| crystal | symmetry | functional | remark | magnetic moment [μ_B/atom] |
|---|---|---|---|---|
| trigonal WZn₃As₄ | P3m1 | r2SCAN+rVV10 | - | 0.00 |
| monoclinic TiRu₃B₂ | Cm | r²SCAN | - | 0.06 |
| cubic KLaFe₁₂O₂₀ | F23 | r2SCAN+U | - | 0.00 |
| tetragonal manganese(II) molybdate (MnMoO₄) | P4̄2₁m | r2SCAN+U | - | 0.83 |
| monoclinic Sr₄Ni₂O₇ | C2/m | r2SCAN+U | the magnetic order is undecided | 0.15 |
| orthorhombic Mo₃CrC₃ | Pca2₁ | r²SCAN | - | 0.00 |
| monoclinic FeSeF₇ | P2₁ | r2SCAN+U+rVV10 | - | 0.00 |
| monoclinic CsTe₃I | C2/m | r²SCAN | - | 0.00 |